Simulation summary

- Ni$_{2}$Cu$_{3}$ (space group #12), (100)-oriented surface, t$_{film}$ = 10.8 Å: GGA-PBEsol near-Fermi-level density of states (DOS, window half-width ≈ 0.2 eV) 1.115 states/eV per atom
- NiCu2 (space group Immm), (010) surface, 7.0 Å film: GGA-PBEsol near-Fermi-level density of states (DOS, window half-width ≈ 0.2 eV) 0.868 states/eV per atom
- MoCo$_{2}$B$_{4}$, (001)-oriented slab, about 12 Å thick, with iron in place of the outermost cobalt: GGA-PBEsol near-Fermi-level density of states (DOS, window half-width ≈ 0.2 eV) 0.354 states/eV per atom, degree of spin polarisation around E$_{F}$ -13.71 %, largest atomic spin magnetic moment 1.560 μB
- CoNiSi$_{4}$ (space group #123), (101)-oriented surface, t$_{film}$ = 12.4 Å: GGA-PBE near-Fermi-level density of states (DOS, window half-width ≈ 0.2 eV) 0.274 states/eV per atom
- ScAg, (110)-oriented slab, about 7 Å thick, with zinc in place of the outermost scandium: GGA-PBEsol near-Fermi-level density of states (DOS, window half-width ≈ 0.2 eV) 0.638 states/eV per atom
- K2Au3 (space group Immm), (100) surface, 9.7 Å film: GGA-PBE near-Fermi-level density of states (DOS, window half-width ≈ 0.2 eV) 0.170 states/eV per atom
- WMo$_{2}$ (space group #69), (010)-oriented surface, t$_{film}$ = 11.1 Å: GGA-PBEsol near-Fermi-level density of states (DOS, window half-width ≈ 0.2 eV) 0.778 states/eV per atom
- Ag$_{3}$Zn (space group #12): GGA-PBE near-Fermi-level density of states (DOS, window half-width ≈ 0.2 eV) 0.244 states/eV per atom, mean Fermi speed 12.02 10⁵ m/s
- FeCoSi$_{4}$ (space group #166), (11$\bar{2}$0)-oriented surface, t$_{film}$ = 5.7 Å: GGA-PBEsol (remark: doubtful) near-Fermi-level density of states (DOS, window half-width ≈ 0.2 eV) 0.556 states/eV per atom
- In$_{2}$GaS$_{4}$ (space group #156), atomically thin sheet, 2 ML: LDA near-Fermi-level density of states (DOS, window half-width ≈ 0.2 eV) 0.430 states/eV per atom
- Ag (space group #166): rev-vdW-DF2 near-Fermi-level density of states (DOS, window half-width ≈ 0.2 eV) 0.276 states/eV per atom, mean Fermi speed 13.52 10⁵ m/s
- 1T-TiSe2 (space group P-3m1), sheet, 1 layer: PBE+D3(BJ) near-Fermi-level density of states (DOS, window half-width ≈ 0.2 eV) 0.305 states/eV per atom
- TaNb3N4 (space group Imm2), (100) surface, 7.3 Å film: r²SCAN near-Fermi-level density of states (DOS, window half-width ≈ 0.2 eV) 0.484 states/eV per atom
- Au3Cd2 (space group C2/m): PW91 near-Fermi-level density of states (DOS, window half-width ≈ 0.2 eV) 0.268 states/eV per atom
- NiSi, (001)-oriented slab, about 9 Å thick, with palladium in place of the outermost nickel: GGA-PBEsol near-Fermi-level density of states (DOS, window half-width ≈ 0.2 eV) 0.314 states/eV per atom
- SnSeTe (space group #156), (11$\bar{2}$0)-oriented surface, t$_{film}$ = 4.1 Å: GGA-PBEsol near-Fermi-level density of states (DOS, window half-width ≈ 0.2 eV) 0.652 states/eV per atom
- TiCr$_{2}$Si$_{6}$ (space group #21): LDA near-Fermi-level density of states (DOS, window half-width ≈ 0.2 eV) 0.571 states/eV per atom
- PtSeTe (space group P3m1), sheet, 4 layers: PBE+D3(BJ) near-Fermi-level density of states (DOS, window half-width ≈ 0.2 eV) 0.306 states/eV per atom
- InSb, (100)-oriented slab, about 14 Å thick, with phosphorus in place of the outermost antimony: GGA-PBEsol near-Fermi-level density of states (DOS, window half-width ≈ 0.2 eV) 0.495 states/eV per atom
- Cu3Pt (space group Pm-3m): GGA-PBE near-Fermi-level density of states (DOS, window half-width ≈ 0.2 eV) 0.425 states/eV per atom, mean Fermi speed 6.120 10⁵ m/s
- MoPI (space group #186), atomically thin sheet, 1-layer-thick film: r²SCAN (remark: doubtful) near-Fermi-level density of states (DOS, window half-width ≈ 0.2 eV) 0.528 states/eV per atom
- SnIrO$_{4}$ (space group #109), (110)-oriented surface, t$_{film}$ = 6.9 Å: GGA-PBEsol near-Fermi-level density of states (DOS, window half-width ≈ 0.2 eV) 0.429 states/eV per atom
- orthorhombic VWS₃Te (space group No. 31), 2D sheet, 1L nanosheet: PBE+D3(BJ) near-Fermi-level density of states (DOS, window half-width ≈ 0.2 eV) 0.597 states/eV per atom
- SnC (space group #156), (11$\bar{2}$0)-oriented surface, t$_{film}$ = 7.1 Å: LDA near-Fermi-level density of states (DOS, window half-width ≈ 0.2 eV) 0.162 states/eV per atom